Simulation summary

We ran HSEsol on Mg3ZnS4 (No. 65) and found that its calculated energy band gap is 2.18 eV. When MgAs2O6 (No. 162) is calculated with r2SCAN0, the calculated energy band gap is 6.61 eV. When Mg2CoZn2Hg (No. 12) (fixed Mg2CoZn2Cu cell) is calculated with HSE06, the calculated energy band gap is 0.00 eV. When ScSbS2 (No. 1) is calculated with r2SCANh, the calculated energy band gap is 1.41 eV. We ran HSE06 on CsAgS (No. 194) and found that its calculated energy band gap is 1.51 eV. When unstrained NbAl3 (tI8 (Al3Ti type), I4/mmm) is measured, the band gap is 0 eV (a metal, no gap). When D022 NbAl3 ((110) in-plane biaxial strain of -2.4%) is calculated with PBEsol, the calculated energy band gap is 0.00 eV. When BaSrAgBi (No. 216) (at 2 GPa) is calculated with HSE06, the calculated energy band gap is 0.21 eV. When SrAg2Sn2 (No. 139) is calculated with HSE06, the calculated energy band gap is 0.00 eV.